DFT results

When monoclinic Pd(BF₄)₂ in C2/m is calculated with r2SCAN+rVV10, the band gap pressure coefficient is -23.8 meV/GPa, the computed slope of Eg versus the natural logarithm of volume is 0.37 eV, the computed rate of change of the minimum vertical gap with the natural logarithm of volume is 0.09 eV, the volume dependence of the magnetic moment, ∂ln m/∂ln V is 0.03 and the B is 15.4 GPa.

When K2CaZr(C2O4)4·8H2O in I-4 is calculated with r2SCAN+rVV10, the band gap pressure coefficient is 2.1 meV/GPa, the computed slope of Eg versus the natural logarithm of volume is -0.06 eV, the computed rate of change of the minimum vertical gap with the natural logarithm of volume is -0.02 eV and the B is 31.3 GPa.

When monoclinic CaNiF₄ in C2/c is calculated with r2SCAN+U, the band gap pressure coefficient is 8.8 meV/GPa, the computed slope of Eg versus the natural logarithm of volume is -0.82 eV, the computed rate of change of the minimum vertical gap with the natural logarithm of volume is -0.87 eV, the volume dependence of the magnetic moment, ∂ln m/∂ln V is 0.01 and the B is 92.9 GPa.

We ran r2SCAN+rVV10 on tetragonal CsAl(NH₂)₄ in P4/n and found that its band gap pressure coefficient is 244 meV/GPa, its computed slope of Eg versus the natural logarithm of volume is -4.75 eV, its computed rate of change of the minimum vertical gap with the natural logarithm of volume is -4.95 eV and its B is 19.5 GPa.

When monoclinic MnZrO₄ in P2/c is calculated with r2SCAN+U, the band gap pressure coefficient is 6.0 meV/GPa, the computed slope of Eg versus the natural logarithm of volume is -1.11 eV, the computed rate of change of the minimum vertical gap with the natural logarithm of volume is -2.13 eV, the volume dependence of the magnetic moment, ∂ln m/∂ln V is 0.38 and the B is 184 GPa.

We ran r2SCAN+U on Ca2NbMoO6 in P21/c and found that its band gap pressure coefficient is -11.0 meV/GPa, its computed slope of Eg versus the natural logarithm of volume is 1.89 eV, its computed rate of change of the minimum vertical gap with the natural logarithm of volume is 1.25 eV, its volume dependence of the magnetic moment, ∂ln m/∂ln V is 0.18 and its B is 172 GPa.

We ran r2SCAN on triclinic Bi₂₅GaO₃₉ in P1 and found that its band gap pressure coefficient is -41.4 meV/GPa, its computed slope of Eg versus the natural logarithm of volume is 2.00 eV and its B is 48.2 GPa.

We ran r2SCAN on monoclinic Pr₂Te₄O₁₁ in C2/c (remark: 4f levels left out) and found that its band gap pressure coefficient is -25.9 meV/GPa, its computed slope of Eg versus the natural logarithm of volume is 1.24 eV and its B is 47.7 GPa.

We ran r2SCAN on Ba3MgRu2O9 in P-3m1 and found that its band gap pressure coefficient is -7.4 meV/GPa, its computed slope of Eg versus the natural logarithm of volume is 1.07 eV, its computed rate of change of the minimum vertical gap with the natural logarithm of volume is 0.87 eV, its volume dependence of the magnetic moment, ∂ln m/∂ln V is 0.40 and its B is 144 GPa.

We ran r2SCAN+rVV10 on monoclinic C₁₀H₁₄N₂NiO₆ in P2₁ and found that its band gap pressure coefficient is -103 meV/GPa, its computed slope of Eg versus the natural logarithm of volume is 2.08 eV, its computed rate of change of the minimum vertical gap with the natural logarithm of volume is 2.08 eV, its volume dependence of the magnetic moment, ∂ln m/∂ln V is 0.00 and its B is 20.3 GPa.

We ran r2SCAN+rVV10 on C12H12N4 in P21/c and found that its band gap pressure coefficient is -26.1 meV/GPa, its computed slope of Eg versus the natural logarithm of volume is 0.35 eV, its computed rate of change of the minimum vertical gap with the natural logarithm of volume is 0.26 eV and its B is 13.5 GPa.

We ran r2SCAN on monoclinic Na₂CdGe₂S₆ in Cc and found that its band gap pressure coefficient is 43.9 meV/GPa, its computed slope of Eg versus the natural logarithm of volume is -1.11 eV, its computed rate of change of the minimum vertical gap with the natural logarithm of volume is -1.11 eV and its B is 25.2 GPa.

We ran r2SCAN+rVV10 on monoclinic Na₃LaY₂Te₆ in C2/m and found that its band gap pressure coefficient is -71.6 meV/GPa, its computed slope of Eg versus the natural logarithm of volume is 2.31 eV, its computed rate of change of the minimum vertical gap with the natural logarithm of volume is 1.38 eV and its B is 32.2 GPa.

When monoclinic AgAlP₂Se₆ in C2 is calculated with r2SCAN+rVV10, the band gap pressure coefficient is -26.7 meV/GPa, the computed slope of Eg versus the natural logarithm of volume is 0.69 eV, the computed rate of change of the minimum vertical gap with the natural logarithm of volume is -0.86 eV and the B is 25.7 GPa.

When CdI2-type TiCl₂ in P-3m1 is calculated with r2SCAN+U+rVV10, the band gap pressure coefficient is -73.6 meV/GPa, the computed slope of Eg versus the natural logarithm of volume is 1.46 eV, the computed rate of change of the minimum vertical gap with the natural logarithm of volume is 0.99 eV, the volume dependence of the magnetic moment, ∂ln m/∂ln V is 0.09 and the B is 19.8 GPa.

We ran r2SCAN+rVV10 on Ca3PCl3 in Pm-3m and found that its band gap pressure coefficient is -51.2 meV/GPa, its computed slope of Eg versus the natural logarithm of volume is 2.33 eV, its computed rate of change of the minimum vertical gap with the natural logarithm of volume is 2.33 eV and its B is 45.5 GPa.

When tetragonal Ba₂IrO₄ in P4/mmm is calculated with r2SCAN, the band gap pressure coefficient is -21.7 meV/GPa, the computed slope of Eg versus the natural logarithm of volume is 1.36 eV, the computed rate of change of the minimum vertical gap with the natural logarithm of volume is 1.22 eV, the volume dependence of the magnetic moment, ∂ln m/∂ln V is 0.09 and the B is 62.8 GPa.

We ran r2SCAN+rVV10 on C4H10N2O10Zn in C2/c and found that its band gap pressure coefficient is -33.5 meV/GPa, its computed slope of Eg versus the natural logarithm of volume is 0.85 eV, its computed rate of change of the minimum vertical gap with the natural logarithm of volume is 0.74 eV and its B is 25.4 GPa.

When triclinic ZnGa₂Se₃S in P1 is calculated with r2SCAN, the band gap pressure coefficient is 76.6 meV/GPa, the computed slope of Eg versus the natural logarithm of volume is -3.52 eV, the computed rate of change of the minimum vertical gap with the natural logarithm of volume is -3.52 eV and the B is 45.9 GPa.

When Na2Cd2TeO6 in C2/m is calculated with r2SCAN, the band gap pressure coefficient is 40.9 meV/GPa, the computed slope of Eg versus the natural logarithm of volume is -2.31 eV, the computed rate of change of the minimum vertical gap with the natural logarithm of volume is -2.15 eV and the B is 56.5 GPa.

When Sr2FeSbO6 in I4/m is calculated with r2SCAN+U, the band gap pressure coefficient is 7.3 meV/GPa, the computed slope of Eg versus the natural logarithm of volume is -1.20 eV, the computed rate of change of the minimum vertical gap with the natural logarithm of volume is 0.06 eV, the volume dependence of the magnetic moment, ∂ln m/∂ln V is 0.00 and the B is 165 GPa.

We ran r2SCAN+rVV10 on stannite Ag₂CdSnS₄ and found that its band gap pressure coefficient is 19.0 meV/GPa, its computed slope of Eg versus the natural logarithm of volume is -1.16 eV, its computed rate of change of the minimum vertical gap with the natural logarithm of volume is -1.16 eV and its B is 61.2 GPa.

We ran r2SCAN+rVV10 on monoclinic MnIn₂Se₂S₂ in C2 and found that its band gap pressure coefficient is 10.2 meV/GPa, its computed slope of Eg versus the natural logarithm of volume is -0.35 eV, its computed rate of change of the minimum vertical gap with the natural logarithm of volume is -0.35 eV, its volume dependence of the magnetic moment, ∂ln m/∂ln V is 0.04 and its B is 34.8 GPa.

When β-ZrNI is calculated with r2SCAN+rVV10, the band gap pressure coefficient is -11.8 meV/GPa, the computed slope of Eg versus the natural logarithm of volume is 0.48 eV, the computed rate of change of the minimum vertical gap with the natural logarithm of volume is 0.05 eV and the B is 41.0 GPa.

We ran r2SCAN on monoclinic GdTa₄O₁₂ in Pm and found that its band gap pressure coefficient is 64.6 meV/GPa, its computed slope of Eg versus the natural logarithm of volume is -7.45 eV, its volume dependence of the magnetic moment, ∂ln m/∂ln V is 0.09 and its B is 115 GPa.

We ran r2SCAN+rVV10 on tetragonal Tl₂CdGeTe₄ in I-42m and found that its band gap pressure coefficient is -204 meV/GPa, its computed slope of Eg versus the natural logarithm of volume is 5.49 eV, its computed rate of change of the minimum vertical gap with the natural logarithm of volume is 4.54 eV and its B is 26.9 GPa.

When monoclinic CdSnAsP in Cc is calculated with r2SCAN+rVV10, the band gap pressure coefficient is 73.5 meV/GPa, the computed slope of Eg versus the natural logarithm of volume is -4.59 eV, the computed rate of change of the minimum vertical gap with the natural logarithm of volume is -4.59 eV and the B is 62.5 GPa.

We ran r2SCAN on MgGa2SiAs4 in I-42m and found that its band gap pressure coefficient is 81.8 meV/GPa, its computed slope of Eg versus the natural logarithm of volume is -5.62 eV, its computed rate of change of the minimum vertical gap with the natural logarithm of volume is -5.62 eV and its B is 68.7 GPa.

We ran r2SCAN on CuZn2F6 in P21/c and found that its band gap pressure coefficient is -50.9 meV/GPa, its computed slope of Eg versus the natural logarithm of volume is 2.90 eV, its computed rate of change of the minimum vertical gap with the natural logarithm of volume is 2.77 eV, its volume dependence of the magnetic moment, ∂ln m/∂ln V is 0.13 and its B is 57.1 GPa.

We ran r2SCAN+rVV10 on orthorhombic Sr₂GeS₄ in Ama2 and found that its band gap pressure coefficient is -10.5 meV/GPa, its computed slope of Eg versus the natural logarithm of volume is 0.41 eV, its computed rate of change of the minimum vertical gap with the natural logarithm of volume is 0.41 eV and its B is 39.0 GPa.

When orthorhombic Ba₈Mn₈O₂₃ in Amm2 is calculated with r2SCAN+U, the band gap pressure coefficient is 9.4 meV/GPa, the computed slope of Eg versus the natural logarithm of volume is -0.93 eV, the volume dependence of the magnetic moment, ∂ln m/∂ln V is 0.31 and the B is 99.1 GPa.

We ran r2SCAN on monoclinic SrY₂IrO₆ in P2₁/c and found that its band gap pressure coefficient is -0.1 meV/GPa, its computed slope of Eg versus the natural logarithm of volume is 0.01 eV, its computed rate of change of the minimum vertical gap with the natural logarithm of volume is -0.27 eV, its volume dependence of the magnetic moment, ∂ln m/∂ln V is 0.13 and its B is 113 GPa.